Simulation summary

DFT (r2SCAN) gives an O atom (bonded to 1 Ga and 2 Zn; to 1 In, 1 Ga and 1 Zn without the defect; 2.35 Å from the defect) at an O vacancy (charge +2; the missing O was bonded to 2 In and 2 Zn; nearest metals Zn at 1.9 Å, Zn at 2.3 Å, In at 2.3 Å, In at 3.0 Å and Zn at 3.3 Å) in amorphous InGaZnO4 with a low mass density of 4.75 g cm⁻³ (remark: such values missed their lab check; a learned potential made the glass; the structure isn't a minimum in HSE06; includes a lasting rearrangement of the glass) a NQCC C_Q for ¹⁷O of 3.44 MHz and an electric-field-gradient (EFG) asymmetry η of 0.62.
rev-vdW-DF2 predicts that the band of the S-H stretch of SH2 bonded to Zn (the 4th highest in wavenumber of 6 such; one mode per cell) on (110) face of zinc-blende ZnS covered with one H2S per outermost zinc atom, with one in three molecules dissociated into SH and H (1.2 nm² supercell) (remark: not checked against measurements) has an infrared intensity I_⊥ (per cell, field perpendicular to the surface plane) of 13 km/mol.
r2SCAN+rVV10 gives a (110)-oriented TiO2/GeO2 superlattice in the rutile structure (1 and 1 cation planes in turn, stress-free, space group Pmmm, the ideal rutile cell's axes a ≤ b) (remark: this method missed its lab check; functionals disagree on whether it's polar; undoped rutile TiO2 comes out much too soft) a frequency of the soft mode polarized along a of 101 cm⁻¹, an ω_soft (E ∥ b) of 101 cm⁻¹, a soft-mode frequency along the c axis of 49 cm⁻¹, a proportion of the ionic dielectric response along a arising from the soft phonon of 0.16, a fraction of the b-axis ionic permittivity due to the soft mode of 0.16 and a relative contribution of the soft mode to the lattice dielectric constant along c of 0.87.
RPBE on r2SCAN geometries predicts that Au diffusing by the vacancy mechanism in cubic NiAl (nickel monoaluminide) (Pm-3m, no. 221) (Ni-site species + V_Ni pair, chemical-potential range cut off by elemental precipitation or spontaneous vacancies, stability against other compounds not imposed) (remark: the same calculation in r2SCAN missed its lab check; an upper bound; diffusion in real samples may be far faster) has an E_a for diffusion, equilibrium c_v, Ni-rich of 3.35 eV and an E_a for diffusion, equilibrium c_v, Al-rich of 2.31 eV.
DFT (r2SCAN) gives an In atom (neighbours O at 2.09, 2.09, 2.10 and 2.19 Å; nearest metal Zn at 2.99 Å; 2.03 Å from the defect) with the most spin in its sphere at an O vacancy (charge +1; the missing O was bonded to 2 In and 2 Zn; nearest metals In at 2.0 Å, Zn at 2.1 Å, In at 2.2 Å, Zn at 2.9 Å and Zn at 3.5 Å) in amorphous In-Zn-O with In:Zn = 1:2 (remark: a learned potential made the glass; it may ionize in a larger cell; this form is never the stable one in HSE06) a site-projected s spin magnetisation (PAW sphere) of 0.038 electrons, a spin-up minus spin-down p occupancy of the atom's PAW sphere of 0.035 electrons and an on-site d spin population (PAW sphere) of 0.010 electrons.
LAK on r2SCAN geometries predicts that an O atom (bonded to 1 Ga and 2 Zn; 2.67 Å from the defect) at an O vacancy holding two H (charge 0; as two H on metals; the missing O was bonded to 2 In and 1 Zn; nearest metals In at 2.1 Å, In at 2.1 Å, Zn at 2.2 Å, In at 3.2 Å and Zn at 3.2 Å) in amorphous 5:1:3 indium-gallium-zinc oxide (remark: such values missed their lab check; a learned potential made the glass) has a NQCC C_Q for ¹⁷O of 4.83 MHz.
DFT (r2SCAN) predicts that H_i defect in amorphous In-Ga oxide, cation ratio In:Ga = 2:1 (charge state q = -1, hydroxyl with r(O–In) = 2.24, 2.29, 2.33 Å and r(H···O) = 1.7 Å to the next O) (remark: a learned potential made the glass; this method's wavenumbers just missed their lab check) has a harmonic O–H stretch wavenumber of 3135 cm⁻¹, a d(O–H) of 0.994 Å and a net Bader charge of H of 0.60 e.
r2SCAN+rVV10 gives polar orthorhombic (Pca21) ZrO2 with Ce on 9.38% of the cation sites (zero stress, single Zr29Ce3O64 SQS, homogeneous polarization switching via the tetragonal phase) a volume per cation at the transition state of 34.64 Å^3 and a calculated band gap E_g (at the transition state) of 2.5 eV.
r2SCAN+rVV10 predicts that polar orthorhombic (Pca21) HfO2 with Ce on 6.25% of the cation sites (coherent with the (111) plane of the polar phase at +2% biaxial strain, in its own most stable orientation, one SQS supercell (Hf30Ce2O64)) (remark: not checked against measurements) has a smallest of the three pseudocubic lattice parameters of 5.092 Å, a b_pc (a_pc ≤ b_pc ≤ c_pc) of 5.108 Å and a largest of the three pseudocubic cell lengths of 5.298 Å.
RPBE//rev-vdW-DF2 gives the reaction SiF* → F* + Si* on Si-terminated C49-TiSi2(021) (axes a < c < b) (remark: the surface itself rearranges) an E_a from the adsorbed reactant of 1.37 eV.
DFT (r2SCAN) gives polar orthorhombic (Pca21) ZrO2 with Gd on 6.25% of the cation sites and Nb on 6.25% of the cation sites (stress-free, one quasi-random Zr28Gd2Nb2O64 cell, single domain, axis 1 the long one and 3 along the polarization as counted from fluorite) (remark: not checked against measurements) an elastic tensor component C11 of 326 GPa, an elastic tensor component C22 of 373 GPa, an elastic tensor component C33 of 365 GPa, an elastic tensor component C23 of 122 GPa, an elastic tensor component C13 of 95 GPa and an elastic tensor component C12 of 124 GPa.
r2SCAN ΔSCF on HSE06 geometries gives an added Si atom (bonded to 4 Si at 2.17 to 2.24 Å; 1.1 Å into the 4H-SiC from the interface at the Si face (0001) of 4H-SiC) at Si on C's site (charge 0; 1.1 Å into the 4H-SiC from the interface at the Si face (0001) of 4H-SiC) in a stack of SiO2 on the polar faces of 4H-SiC (remark: atoms' shifts narrowly missed their lab check; one small model of the interface; the frozen core made Si's shifts 12% too large in test molecules) an E_B(Si 2p) − ⟨E_B⟩(Si 2p inside defect-free 4H-SiC) of -2.78 eV.
optB88-vdW//rev-vdW-DF2 gives the dissociation of adsorbed CH3C(CH2)(CH3)N into adsorbed CH3C(CH2)CH3 and N on Mo(111) (remark: the same calculation in rev-vdW-DF2 missed its lab check) an E_a from the adsorbed reactant of 0.40 eV.
r2SCAN + T-matrix and Boltzmann transport predicts that Zn on Ga's site in α-Ga2O3 (R-3c) (charge -1, no free-carrier scattering, 1e20 defects/cm³, averaged over directions) (remark: this method missed its lab check on dopants that give free carriers; the defect's scattering is probably a little low) has a suppression of the phonon thermal conductivity at 300 K of 2.7 % and an added lattice thermal resistivity Δ(1/κ_L) at 300 K of 1.7 m K/kW.
PBEsol on r2SCAN+rVV10 geometries predicts that RP-structured Sr3Ti2O7 ((001) film clamped to the lattice of SrRuO3, space group I4/mmm, the ideal Ruddlesden-Popper cell's axes a ≤ b) (remark: not checked against measurements) has a mean Born effective charge Z*_aa of O of -3.05 e, a mean Born charge of oxygen in the b direction of -3.05 e and an average Born effective charge of O along the c axis of -2.84 e.
transition-state theory on rev-vdW-DF2//r2SCAN+rVV10 predicts that the reaction Ru(C6H6)(chd) → Ru(chd)* + C6H6* (Ru(C6H6)(chd) = (benzene)(1,3-cyclohexadiene)ruthenium) at a full inhibitor layer of (dimethylamino)trimethylsilane (bound by SiMe3(NMe2) → SiC5H14N* + ½ H2; 1.9 per nm²) on clean Ru(0001) (A = 1.57 nm², P = 10 Pa) (remark: not checked against measurements; from a constrained structure, not a true saddle; the inhibitors move aside, over an unknown barrier; the product can fall back, so it assumes a further step that takes 1 s; the top may be a constrained point on the way into the layer; with estimated vibrations) has a log10(net TOF / s⁻¹) at 150 °C, without competing reactions of -3.4, a log10(net TOF / s⁻¹) at 250 °C, without competing reactions of -5.4 and a log10(net TOF / s⁻¹) at 350 °C, without competing reactions of -6.8.
DFT (r2SCAN) gives interstitial oxygen in amorphous indium gallium zinc oxide (In:Ga:Zn = 1:3:6) (at a site where it rests at charge 0 as a peroxide ion, with O bonded to Ga at 1.93 Å, Ga at 1.95 Å, and O bonded to Zn at 1.97 Å, Zn at 2.05 Å) (remark: a learned potential made the glass; not checked against measurements, and a related check on crystals missed; a single hole may be bound too weakly; one site in one model; includes a lasting rearrangement of the glass) an effective U of the defect of 0.12 eV.
LAK on r2SCAN geometries gives an In atom (bonded to 6 O at 2.12 to 2.31 Å) in amorphous In-Zn-O with In:Zn = 5:1 (pristine, quenched model 2) (remark: such values missed their lab check, which had only other elements; a learned potential made the glass) a ¹¹⁵In quadrupole coupling C_Q (eQV_zz/h) of -94 MHz.
HSE06 ΔSCF on r2SCAN+rVV10 geometries predicts that a surface Si atom (bonded to F and 2 Si, and to F of the adsorbate; 1.4 Å below the adsorbate-free surface's top heavy atom; one of 2 alike) beside reacted XeF2 (split into Xe (with no bond to the surface) and 2 × F (on Si)) on Si(100)-(2×1):F with F–Si–Si–F dimers (surface coverage 0.85 nm⁻²) (remark: its lab check passed, but had no case like this; other products may be lower) has a Si 2p3/2 core-level binding energy (CLBE, from the surface's pre-adsorption vacuum level, aligned to one measured peak) of 107.92 eV and a Si 2p3/2 core-level shift with respect to the substrate line of 2.20 eV.
r2SCAN ΔSCF gives an In atom (neighbours O at 2.05, 2.13, 2.14, 2.25, 2.36 and 2.41 Å; nearest metal Zn at 2.92 Å) in amorphous In-Zn-O with In:Zn = 1:1 (pristine, quenched model 1) (remark: not checked against measurements; a learned potential made the glass) a ΔE_B(In 3d) with respect to the pristine-film In average of -0.16 eV.
rev-vdW-DF2 predicts that the HI/MoSi2(112) adsorption system (tetragonal phase, Si-terminated, 7.3 Si/nm² preadsorbed) (1.24 nm² surface supercell) (remark: an adsorbed state may be short-lived; the search may have missed a lower arrangement of the layer) has a length of the I–H bond in the adsorbed state of 1.77 Å.
ωB97M-V/SMD//B3LYP-D4 with 12 explicit outer waters plus a DLPNO-CCSD(T) correction found without them predicts that [Pd(H2O)4]²⁺(aq) ⇌ [Pd(OH)(H2O)3]⁺(aq) + H⁺(aq) (remark: the same calculation in ωB97M-V/SMD missed its lab check; the method's mean absolute error on like measurements is 1.9 log units; a structure keeps a stray imaginary mode) has an acid ionization constant (pK_a) at 25 °C of 1.2.
hybrid DFT (HSE06) predicts that wurtzite Al0.75Sc0.25N with Si on 4.17% of the cation sites and C on 4.17% of the anion sites (stress-free, one quasi-random Al34Sc12Si2C2N46 cell) (remark: the same calculation in r2SCAN+rVV10 missed its lab check) has a high-frequency relative permittivity ε_∞ perpendicular to c of 4.70 and an ε_∞,∥ of 4.93.
hybrid DFT (HSE06) gives Ge-site Y in tetragonal germanium dioxide (most stable geometry for each charge state) (remark: not checked against measurements) a charge-state transition level (+/0) referenced to the VBM of 0.11 eV, a d(E_T − E_V)/dp, +1/0 level of -5 meV/GPa and a rate of change with pressure of E_C − E_T for the (+1/0) level of 58 meV/GPa.
HISS gives an O vacancy near the interface of amorphous Al2O3 on β-Ga2O3(-201) (1.1 Å into the amorphous Al2O3 from interface 1) (remark: one site in one model; a lower structure may be missing; the same calculation in HSE06 missed its lab check) an ε(+2/0) above the β-Ga2O3 valence band maximum of 4.33 eV.
ωB97M-V//ωB97X-D3(BJ) gives the gas-phase reaction AlOCl2⁻ → AlCl2⁻ + O (remark: not checked against measurements) a 0 K dissociation energy of 5.77 eV.
a collision-limit estimate on CCSD(T)//PBE0-D3(BJ) predicts that the gas-phase reaction Si(NMe2)3(OH) → Si(NMe2)2(OH) + NMe2 (remark: not checked against measurements) has a log₁₀ of the upper-bound high-pressure-limit rate coefficient in s⁻¹ at 200 °C of -25.9, a log₁₀ of the upper-bound high-pressure-limit rate coefficient in s⁻¹ at 300 °C of -17.8 and a log₁₀ of the upper-bound high-pressure-limit rate coefficient in s⁻¹ at 400 °C of -12.2.
ωB97M-V//ωB97X-D3(BJ) gives the gas-phase dissociative ionization e⁻ + Ga(OH)3 → Ga(OH)2 + OH⁺ + 2 e⁻ (remark: not checked against measurements) a thermochemical onset at 0 K of 17.27 eV.
hybrid DFT (HSE06) gives interstitial H next to interstitial H in zinc-blende CdTe (F-43m) (in its lowest form at each charge) (remark: not checked against measurements) a lowest principal value of the force dipole tensor at defect charge q = 0 (positive when it dilates the crystal) of 1.1 eV, a median of the three elastic dipole tensor eigenvalues for the defect with charge 0 (positive when the crystal tends to expand) of 1.5 eV and a maximum eigenvalue of the elastic dipole tensor P_ij for q = 0 (positive = expansive) of 1.5 eV.
RPBE//r2SCAN+rVV10 predicts that the etch step CH3Cl(g) → CH3 (on 1 O) + Cl (on 1 Ti) (CH3Cl breaking its C-Cl bond) on bare anatase TiO2(001) (surface unit cell of 1.28 nm²) (remark: not checked against measurements) has an E(TS) − E(adsorbed state) of 0.93 eV, an apparent activation barrier relative to the separated reactants of 0.95 eV and a backward reaction barrier of 1.69 eV.
RPBE//r2SCAN+rVV10 predicts that initially bare Al(110), after adsorbing 8.9 Br per nm² (0.90 nm² cell) (remark: a rebuilt layer, which a real surface needn't reach; r2SCAN+rVV10 missed its lab check on level shifts) has a work function (WF) of 5.34 eV and a work function shift with respect to the unmodified surface of 1.32 eV.
r2SCAN+rVV10 predicts that a neutral Sn atom on Si's site in hydrogen-terminated Si(111) surface (surface cell area 1.15 nm²) has an average Sn–host bond length in the topmost atomic layer of 2.53 Å, an average Sn–host bond length for Sn in the second atomic layer of 2.54 Å, an average bond length between Sn in the third atomic layer and its host neighbors of 2.54 Å, a mean length of the Sn atom's bonds to the host (in the fourth atomic layer) of 2.52 Å and a mean length of the Sn atom's bonds to the host (in the eighth atomic layer) of 2.52 Å.